[r2SCAN meta-GGA] InAlP₂ in P-4m2, #115, Cd at the Al position (Cd_Al): net atomic charge of Cd from Bader analysis, defect charge state 0 = 0.63 e, net atomic charge of Cd from Bader analysis, defect charge state -1 = 0.63 e
[r²SCAN+rVV10] GaAlSb2 in P-4m2, Cd on Al's site, an ordered alloy: net atomic charge of Cd from Bader analysis, defect charge state -1 = 0.28 e
[r²SCAN+rVV10] CdF2(111), top Cd atom (originally bonded to 7 F) carrying 2 acac (the surface has 2 F fewer), 1.50 nm² cell: QTAIM charge of the Cd atom = 1.50 e, total net charge on the ligands (Bader) = -1.24 e, outward relaxation of the Cd atom = 0.05 Å, shortest bond length between the Cd atom and the surface = 2.25 Å, no. of Cd-surface bonds left = 5
[r2SCAN meta-GGA] GaP, Cd at the Ga position (Cd_Ga): net atomic charge of Cd from Bader analysis, defect charge state 0 = 0.58 e, net atomic charge of Cd from Bader analysis, defect charge state -1 = 0.57 e